crystal  symmetry  functional  spin magnetisation [T]
GdMg2MnH8  P-3m1  r2SCAN with spin–orbit coupling  0.79